Simulation summary

Crystal; Symmetry; System; Theory; Remark; Result
tetragonal LaMg2NbN4; I-42m; -; DFT (r2SCAN); -; computed E_P at the smallest direct gap 0.29 eV
CdSc2O4; Pnma; -; DFT (r2SCAN); -; computed E_P at the smallest direct gap 0.03 eV
orthorhombic CaNb2O4; Pbcm; -; DFT (r2SCAN); -; computed E_P at the smallest direct gap 1.46 eV
trigonal In4GaAl3Te8I4Br4; P3m1; -; r2SCAN+rVV10; -; computed E_P at the smallest direct gap 0.11 eV
Nb2V4O9; P-3c1; -; r2SCAN+U; -; "computed E_P at the smallest direct gap 0.00 eV; computed optical absorption edge minus bandgap 0.09 eV; birefringence at a wavelength of 589 nm 0.102; real refractive index (589 nm) 1.68"
orthorhombic HoCuO3; Pnma; -; r2SCAN+U; 4f levels left out; "computed E_P at the smallest direct gap 0.07 eV; computed optical absorption edge minus bandgap 0.17 eV; birefringence at a wavelength of 589 nm 0.879; real refractive index (589 nm) 2.48"
trigonal Cu3PO4; P-3m1; -; DFT (r2SCAN); -; computed E_P at the smallest direct gap 0.00 eV
WS2; P-62c; gap: HSE06, wavelength: 589, thickness: 500; r2SCAN+rVV10; -; computed E_P at the smallest direct gap 0.00 eV
rhombohedral HfTiSn2O6; R3m; gap: HSE06, wavelength: 589, thickness: 500; DFT (r2SCAN); -; computed E_P at the smallest direct gap 0.35 eV
trigonal Sn4W7S14Cl8; P3; -; r2SCAN+rVV10; -; computed E_P at the smallest direct gap 0.28 eV
monoclinic Ti2O3; C2/c; -; r2SCAN+U; -; "computed E_P at the smallest direct gap 0.02 eV; computed optical absorption edge minus bandgap 0.10 eV; birefringence at a wavelength of 589 nm 0.183; real refractive index (589 nm) 2.33"
triclinic Fe5O6; P-1; -; r2SCAN+U; -; "computed E_P at the smallest direct gap 0.01 eV; computed optical absorption edge minus bandgap 0.15 eV; birefringence at a wavelength of 589 nm 0.102; real refractive index (589 nm) 2.64"
Ni2In-type Cs2Pt; P63/mmc; -; DFT (r2SCAN); -; "computed E_P at the smallest direct gap 0.55 eV; computed optical absorption edge minus bandgap 0.41 eV"
orthorhombic KCdCl3; Pnma; gap: HSE06, wavelength: 589, thickness: 500; r2SCAN+rVV10; -; computed E_P at the smallest direct gap 2.04 eV
monoclinic In8Te12S3; C2/c; -; r2SCAN+rVV10; -; computed E_P at the smallest direct gap 3.26 eV
wurtzite-derived Mg2SbN3; Cmc21; -; DFT (r2SCAN); -; "computed E_P at the smallest direct gap 3.02 eV; computed optical absorption edge minus bandgap 0.09 eV"
monoclinic AlWO4; C2/m; -; DFT (r2SCAN); -; computed E_P at the smallest direct gap 0.00 eV
tetragonal Li2BaSnS4; I-42m; -; r2SCAN+rVV10; -; computed E_P at the smallest direct gap 0.00 eV
TiO2; Pbcn; -; DFT (r2SCAN); -; computed E_P at the smallest direct gap 0.01 eV
SnGe7B24; Cm; gap: HSE06, wavelength: 589, thickness: 500; DFT (r2SCAN); -; computed E_P at the smallest direct gap 0.07 eV